First-principles data

1. the gas-phase ion-pair formation e⁻ + SnMe(NMe2)3 → SnMe(NMe2)2⁺ + NMe2⁻ + e⁻: B2GP-PLYP-D3(BJ)//ωB97X-D3(BJ) (remark: not checked against measurements) thermodynamic threshold energy at 0 K 8.07 eV
2. process e⁻ + Ti(SH)2 → Ti(SH)⁻ + SH (DEA, gas phase): r2SCAN-D4//ωB97X-D3(BJ) (remark: not checked against measurements) thermodynamic threshold energy at 0 K 2.90 eV
3. the gas-phase dissociative ionization e⁻ + RhOF2 → RhOF⁺ + F + 2 e⁻: ωB97M-V//ωB97X-D3(BJ) (remark: not checked against measurements) thermodynamic threshold energy at 0 K 13.48 eV
4. the gas-phase dissociative ionization e⁻ + GeMe3(NCO) → GeMe3 + NCO⁺ + 2 e⁻: B2GP-PLYP-D3(BJ)//ωB97X-D3(BJ) (remark: not checked against measurements) thermodynamic threshold energy at 0 K 16.40 eV
5. the gas-phase dissociative ionization e⁻ + InH(OtBu) → In(OtBu) + H⁺ + 2 e⁻: r2SCAN-D4//ωB97X-D3(BJ) (remark: not checked against measurements) thermodynamic threshold energy at 0 K 14.65 eV
6. the gas-phase ion-pair formation e⁻ + InMe(dmae) → InMe⁻ + dmae⁺ (rearranged) + e⁻, dmae: 2-dimethylaminoethoxo: r2SCAN-D4//ωB97X-D3(BJ) (remark: not checked against measurements) thermodynamic threshold energy at 0 K 7.18 eV
7. gas-phase dissociative ionization e⁻ + ZrCpBr3 → ZrCpBr2 + Br⁺ + 2 e⁻: B2GP-PLYP-D3(BJ)//ωB97X-D3(BJ) (remark: not checked against measurements) thermodynamic threshold energy at 0 K 15.85 eV
8. gas-phase dissociative electron attachment e⁻ + LuMe → Lu + CH3⁻: r2SCAN-D4//ωB97X-D3(BJ) (remark: not checked against measurements; an atom's spin-orbit lowering may be too small) thermodynamic threshold energy at 0 K 3.05 eV
9. gas-phase dissociative electron attachment e⁻ + Si(allyl)H3 → Si(allyl)H2⁻ (rearranged) + H: CCSD(T)//ωB97X-D3(BJ) (remark: not checked against measurements) thermodynamic threshold energy at 0 K 2.51 eV
10. gas-phase ion-pair formation e⁻ + InMe2(OMe) → InMe2⁺ + OCH3⁻ + e⁻: CCSD(T)//ωB97X-D3(BJ) (remark: not checked against measurements) thermodynamic threshold energy at 0 K 7.79 eV
11. gas-phase DEA reaction CH3CHFCH3 + e⁻ → CH3CFCH3⁻ + H, parent molecule: 2-fluoropropane: r2SCAN-D4//ωB97X-D3(BJ) (remark: not checked against measurements) thermodynamic threshold energy at 0 K 3.89 eV
12. the gas-phase dissociative ionization e⁻ + Ru(CO)4(PH3) → Ru(CO)4 + PH3⁺ + 2 e⁻: r2SCAN-D4//ωB97X-D3(BJ) (remark: not checked against measurements) thermodynamic threshold energy at 0 K 10.93 eV
13. gas-phase DEA reaction NiHCl + e⁻ → NiH⁻ + Cl: CCSD(T)//ωB97X-D3(BJ) (remark: not checked against measurements; a ground state's spin is unsure) thermodynamic threshold energy at 0 K 2.94 eV
14. gas-phase DEA reaction SiFClI + e⁻ → SiClI⁻ + F: PBE0-D3(BJ)//ωB97X-D3(BJ) (remark: not checked against measurements) thermodynamic threshold energy at 0 K 3.06 eV
15. gas-phase dissociative ionization e⁻ + Ir(thd) → Ir + thd⁺ (rearranged) + 2 e⁻, thd: 2,2,6,6-tetramethyl-3,5-heptanedionato: PBE0-D3(BJ)//ωB97X-D3(BJ) (remark: not checked against measurements; includes a large, rough spin-orbit shift) thermodynamic threshold energy at 0 K 9.35 eV
16. electron-induced dipolar dissociation of gaseous ZrBr4 into Br⁻ and ZrBr3⁺: r2SCAN-D4//ωB97X-D3(BJ) (remark: not checked against measurements) thermodynamic threshold energy at 0 K 8.54 eV
17. production of OH⁻ plus NO2 by dissociative attachment of a free electron to vapor-phase HNO3, parent molecule: nitric acid: r2SCAN-D4//ωB97X-D3(BJ) (remark: not checked against measurements) thermodynamic threshold energy at 0 K 0.41 eV
18. SiF2Cl⁺ + H + 2e⁻ channel in electron ionization of gaseous SiHF2Cl: CCSD(T)//ωB97X-D3(BJ) (remark: not checked against measurements) thermodynamic threshold energy at 0 K 12.69 eV
19. gas-phase dissociative ionization e⁻ + HiPr-amd → (CH3)2CHNHC(CH3)NC(CH3)2⁺ + H + 2 e⁻, parent molecule: N,N'-diisopropylacetamidine: PBE0-D3(BJ)//ωB97X-D3(BJ) thermodynamic threshold energy at 0 K 8.32 eV
20. reaction GeH(CF3)(g) + e⁻ → GeH(g) + CF3⁺(g) + 2e⁻: ωB97M-V//ωB97X-D3(BJ) (remark: not checked against measurements) thermodynamic threshold energy at 0 K 11.65 eV
21. gas-phase dissociative electron attachment e⁻ + Ru(allyl)(cod) → Ru(cod) + allyl⁻, cod: 1,5-cyclooctadiene: r2SCAN-D4//ωB97X-D3(BJ) (remark: not checked against measurements) thermodynamic threshold energy at 0 K 2.41 eV
22. the gas-phase ion-pair formation e⁻ + TiCl3(acac) → TiCl2(acac)⁺ + Cl⁻ + e⁻, acac: acetylacetonato: ωB97M-V//ωB97X-D3(BJ) (remark: not checked against measurements) thermodynamic threshold energy at 0 K 6.34 eV
23. gas-phase DEA reaction Zr(O)H + e⁻ → ZrO⁻ + H: r2SCAN-D4//ωB97X-D3(BJ) (remark: not checked against measurements) thermodynamic threshold energy at 0 K 1.73 eV
24. dissociative attachment process e + RhOBr → Br⁻ + RhO in the gas phase: PBE0-D3(BJ)//ωB97X-D3(BJ) (remark: not checked against measurements) thermodynamic threshold energy at 0 K -0.45 eV
25. the gas-phase dissociative electron attachment e⁻ + SiH2(NSi2H6) → SiH2 + NSi2H6⁻: ωB97M-V//ωB97X-D3(BJ) (remark: not checked against measurements) thermodynamic threshold energy at 0 K 0.62 eV
26. gas-phase dissociative ionization e⁻ + Ta(NMe2)2 → Ta(NMe2) + NMe2⁺ + 2 e⁻: ωB97M-V//ωB97X-D3(BJ) (remark: not checked against measurements; a ground state's spin is unsure; the ion is taken intact, though it has a lower isomer) thermodynamic threshold energy at 0 K 12.70 eV
27. dissociative attachment process e + SiClBr2I → Cl⁻ + SiBr2I in the gas phase: ωB97M-V//ωB97X-D3(BJ) (remark: not checked against measurements) thermodynamic threshold energy at 0 K 0.91 eV
28. e + CF3OCF=CF2 → F + CF2OCFCF2+ + 2e (dissociative ionization, gas phase), parent molecule: perfluoro(methyl vinyl ether): ωB97M-V//ωB97X-D3(BJ) thermodynamic threshold energy at 0 K 13.41 eV
29. the gas-phase dissociative ionization e⁻ + WCl2Br2 → WClBr2⁺ + Cl + 2 e⁻: ωB97M-V//ωB97X-D3(BJ) (remark: not checked against measurements; a ground state's spin is unsure) thermodynamic threshold energy at 0 K 11.98 eV
30. the gas-phase dissociative ionization e⁻ + Mo(O)HCl → MoOCl⁺ + H + 2 e⁻: PBE0-D3(BJ)//ωB97X-D3(BJ) (remark: not checked against measurements) thermodynamic threshold energy at 0 K 11.14 eV
31. the gas-phase dissociative electron attachment e⁻ + AuMe(C2H4) → Au(C2H4) + CH3⁻: B2GP-PLYP-D3(BJ)//ωB97X-D3(BJ) (remark: not checked against measurements) thermodynamic threshold energy at 0 K 3.35 eV
32. electron-impact ion-pair formation from gas-phase In(OAc)3 yielding In(OAc)2⁺ and OAc⁻: r2SCAN-D4//ωB97X-D3(BJ) (remark: not checked against measurements) thermodynamic threshold energy at 0 K 7.89 eV